Calculated properties

Compound & Symmetry & System & Theory & Remark & Result \\
\hline
monoclinic Ba2Ca2ZnCd & No. 6 & - & PET-OMAD-S (machine-learned potential) & - & volume 38 Å3/atom \\
monoclinic KFeCl4 (001) surface & No. 14 & 4.9 Å thick & r²SCAN+rVV10 & - & ionization potential 7.6 eV \\
tetragonal AgIn2AsS2 & No. 119 & Te(As), 1/5 substitution & SevenNet-l3i5 (machine-learned potential) & - & energy of substitution 0.2 eV \\
La3NTeSe & P21/m & - & LDA & - & density of states N(E) averaged over approximately EF ± 0.4 eV 0.441 states/eV per atom \\
tetragonal Cs3CdCl5 & No. 140 & In(Cd), 1/4 substitution & SevenNet-0 (machine-learned potential) & - & energy of substitution 0.2 eV \\
cubic Ca2RuH6 & No. 225 & - & r2SCAN & - & calculated widest band gap in the vicinity of the Fermi level 2.832 eV; calculated electronic gap between occupied and empty levels 2.832 eV \\
monoclinic Ge2TeS2 & No. 9 & Sn(Ge) (4-fold site), 1/12 substitution & PBEsol & - & energy of substitution -0.1 eV \\
rhombohedral BiNiF6 & No. 148 & Cd(Ni), 1/4 substitution & r²SCAN+rVV10 & - & density of states N(E) averaged over approximately EF ± 0.4 eV 0.118 states/eV per atom \\
rhombohedral La6Rh2CoPt & No. 146 & Ag(Rh) (next to 1 Co and 6 La), 1/8 substitution & PBEsol & - & density of states N(E) averaged over approximately EF ± 0.4 eV 0.776 states/eV per atom \\
orthorhombic La2NiSb (010) surface & No. 62 & 11.2 Å thick & HSE12s & doubtful: it includes the strain energy of another functional's geometry & specific surface energy 1.0 J m-2 \\
hexagonal MgFe6P4 & No. 187 & Zn(Fe) (11-fold site), 16.7% Zn doping & WC & - & density of states N(E) averaged over approximately EF ± 0.4 eV 0.748 states/eV per atom; spin polarization around the Fermi energy -22.11 %; M_tot per cell 1.642 μB; largest single-site spin moment (m_max) 0.582 μB \\
orthorhombic TaPd3 (001) surface & No. 59 & 14.5 Å thick & r²SCAN+SOC & - & density of states N(E) averaged over approximately EF ± 0.2 eV 0.499 states/eV per atom \\